Computed values

monoclinic LiMgCl2Br (P21/m), (010) face, 11.3 Å film
functional: r2SCAN+D3(BJ)
conduction band minimum below the vacuum level: 1.85 eV

CaPdO3 (P6322), Na substituting for Ca, 1 in 6
functional: r²SCAN
computed largest gap near EF: 1.859 eV
computed occupied-unoccupied gap: 0.000 eV

rhombohedral La3SeO3 (R-3)
functional: r²SCAN
ΔEf: -3.34 eV atom⁻¹

tetragonal Cs2RbNbOF5 (I4mm), Nb-site In (In(Nb)), 1 in 4
functional: HSE06
remark: doubtful: a missing or small moment may come from starting with too little spin, or none
substitutional energy: 1.14 eV

trigonal Nb2Pt3S8Se2 (P-3m1)
functional: GFN1-xTB (tight binding)
remark: doubtful: it relaxed to a cell whose proportions differ from the given one's by over 8%
density of states within about 0.4 eV of the Fermi energy: 0.813 states/eV per atom

orthorhombic Ga8PAs7 (Pmm2), neutral As-on-Ga antisite (As(Ga)) (site 5 of 5), 32-atom cell
functional: HSE06
computed largest gap near EF: 0.530 eV
computed occupied-unoccupied gap: 0.530 eV

Cd5HgS3TeSe2 (Cm)
functional: LDA
remark: doubtful: it includes the strain energy of another functional's geometry
alloy formation enthalpy from the Cm parent compounds Cd5HgS3Te3 and Cd5HgS3Se3: 8.866 meV atom⁻¹

orthorhombic MgSnO2 (Aem2), neutral Mg vacancy (V(Mg)), 32-atom cell
functional: rVV10
mean outward NN displacement Δr around the defect: 0.248 Å
largest displacement of a host atom: 0.500 Å

Heusler HfCo2Ga, neutral Hf vacancy (V(Hf)), 32-atom cell, from the pure elements
functional: SOGGA11
E_form: 3.21 eV

orthorhombic KNa2P (Pmmn), (100) face, 14.7 Å film
functional: r²SCAN
IP: 3.22 eV

wurtzite-stannite Cu2ZnSiSe4, Si-site Ge (Ge(Si)), 1 in 4
functional: r²SCAN
cell parameter a: 7.764 Å
b lattice parameter: 6.787 Å
unit-cell parameter c: 6.465 Å
average nearest-neighbor distance at the 4-coordinate dopant site: 2.396 Å
change in average atomic volume: 0.778 %

MoSi2-type Ti2Pd, Ti-site Bi (Bi(Ti)), 25% Bi
functional: HISS
density of states within about 0.4 eV of the Fermi energy: 0.511 states/eV per atom

orthorhombic In2GaBSb4 (Pmm2), neutral Ga vacancy (V(Ga)), 32-atom cell, from the pure elements
functional: HSE06
remark: doubtful: it includes the strain energy of another functional's geometry
E_form: 2.40 eV

tetragonal Zr6Ti3VAg2 (I4mm)
functional: PBEsol
remark: doubtful: the cell and its end members may not have kept one structure
alloy formation enthalpy from the P4/mmm parent compounds Zr3Ti2Ag and Zr3V2Ag: 12.52 meV atom⁻¹

monoclinic Ge10SiC (Cm), neutral Ge vacancy (V(Ge)) (site 8 of 10), 36-atom cell, from the pure elements
functional: AM05
remark: doubtful: it includes the strain energy of another functional's geometry
E_form: 1.21 eV

monoclinic LiScI4 (C2/m), ultrathin sheet, 1 layer
functional: HSE06+D3
remark: doubtful
direction-averaged hole mass mh (harmonic mean): 0.687 m₀

monoclinic InGaAl2P2SbAs (Cm)
functional: PBEsol
ΔEf: -0.25 eV atom⁻¹

monoclinic RbFeS2 (C2/m), S-site Te (Te(S)) (2-fold site), 1 in 20
functional: PBEsol
total spin magnetic moment of the cell: 0.000 μB
maximum local spin moment: 2.481 μB

monoclinic YAg7Al5 (C2), neutral Al-on-Ag antisite (Al(Ag)) (next to 5 Ag, 5 Al and 2 Y), 26-atom cell
functional: r²SCAN
mean outward NN displacement Δr around the defect: -0.022 Å
largest displacement of a host atom: 0.113 Å

monoclinic BaScAgSe3 (P21/m)
functional: HSE06
mass density: 5.605 g/cm^3
mean NN distance: 2.758 Å
cell parameter a: 8.345 Å
b lattice parameter: 4.149 Å
unit-cell parameter c: 9.445 Å
angle β between the conventional lattice vectors a and c: 107.3 deg

PdRh3Ni (Cm)
functional: PBEsol+DMFT
largest local d moment surviving at long times in the paramagnet: 0.290 μB
maximum equal-time d-shell moment: 1.305 μB
QP mass enhancement: 1.456

monoclinic PdNb2Se6 (C2/m)
functional: vdW-DF-cx
density of states within about 0.4 eV of the Fermi energy: 0.238 states/eV per atom

tetragonal ScZrS (P4/nmm), (100) face, 7.2 Å film
functional: SG4
density of states within about 0.2 eV of the Fermi energy: 1.229 states/eV per atom

hexagonal Fe3Pt (P63/mmc)
functional: MEAM (force field)
G_VRH: 58.59 GPa
E_VRH: 160.1 GPa
elastic modulus C11: 286.2 GPa
elastic modulus C12: 177.8 GPa
elastic modulus C13: 138.3 GPa
elastic modulus C33: 319.8 GPa

monoclinic RbLiCuAs (P21/m)
functional: PBEsol
Debye temperature ΘD from the average sound velocity: 198.4 K

orthorhombic ScIn2N3 (Immm), neutral Sc vacancy (V(Sc)), 30-atom cell
functional: HSE06
computed largest gap near EF: 1.438 eV
computed occupied-unoccupied gap: 0.000 eV
total spin magnetic moment of the cell: 3 μB
maximum local spin moment: 0.333 μB

rhombohedral Cd4ZnO5 (R3m), (11-20) face, 5.2 Å film
functional: PBEsol
surface energy γ: 0.80 J/m²

Fe3Al2B2 (Cmmm), (100) surface, 4.3 Å film
functional: HSE06
magnetic moment: 1.08 μB/atom

ScAgAs2, (101) surface slab, about 11 Å thick (on the ordered crystal's own axes), with Cd for the outermost Ag
functional: HSE06
computed bandgap energy: 0.00 eV

rhombohedral MgGa2SnO6 (R3), neutral Mg vacancy (V(Mg)), 40-atom cell
functional: r2SCAN50
computed largest gap near EF: 3.073 eV
computed occupied-unoccupied gap: 1.999 eV
total spin magnetic moment of the cell: 2 μB
maximum local spin moment: 0.361 μB

orthorhombic V3CrFe10 (Amm2)
functional: PBEsol
atomic volume: 11.2 A^3/atom

cubic Ba2GaSn6 (Fm-3m), Ga-site Al (Al(Ga)), 1 in 4
functional: HSE06
substitutional energy: 0.24 eV